Computed values

Formula & Space group & Case & Functional & Remark & Result \\
\hline
cubic Fe$_{3}$Ge & #221 & (001) in-plane biaxial strain of -0.8% & SevenNet-l3i5 (machine-learned potential) & - & minimum optical phonon frequency ω$_{min}$ at the Γ point (imaginary modes negative) 117.7 cm-1 \\
tetragonal Nb$_{3}$Co$_{4}$Cu & #139 & at the lattice parameters of Nb$_{3}$Ru$_{4}$Cu & DFT (PBEsol) & - & minimum optical phonon frequency ω$_{min}$ at the Γ point (imaginary modes negative) 43.19 cm-1 \\
CaCl2-type PtO$_{2}$ & - & uniaxially strained by -4.5% along [001], zero transverse strain & DFT (PBEsol) & - & minimum optical phonon frequency ω$_{min}$ at the Γ point (imaginary modes negative) 184.2 cm-1 \\
wurtz-stannite AgCd$_{2}$GaS$_{4}$ & - & - & r2SCAN meta-GGA & - & minimum optical phonon frequency ω$_{min}$ at the Γ point (imaginary modes negative) 35.94 cm-1 \\
trigonal BaCaZn$_{2}$Ge$_{2}$ & #164 & at the lattice parameters of BaCaZn$_{2}$Sn$_{2}$ & PET-OMat-S (machine-learned potential) & doubtful: it relaxed to a cell whose proportions differ from the given one's by over 8% & minimum optical phonon frequency ω$_{min}$ at the Γ point (imaginary modes negative) 21.41 cm-1 \\
cubic Mn$_{2}$CoAl & #216 & (110) in-plane biaxial strain of -3% & r2SCAN meta-GGA & doubtful: the run may have ended in a false, metastable or unconverged electronic or spin state & minimum optical phonon frequency ω$_{min}$ at the Γ point (imaginary modes negative) 160.7 cm-1 \\
cubic KSrRhH$_{6}$ & #216 & (110) in-plane biaxial strain of +3% & DFT (PBEsol) & - & minimum optical phonon frequency ω$_{min}$ at the Γ point (imaginary modes negative) 104.0 cm-1; ε$_{∞}$ (isotropic average) 3.663; n$_{∞}$ (orientational average) 1.914 \\
hexagonal Ti$_{4}$GaPb & #187 & - & PET-MAD-S 1.6 (machine-learned potential) & - & minimum optical phonon frequency ω$_{min}$ at the Γ point (imaginary modes negative) 55.69 cm-1 \\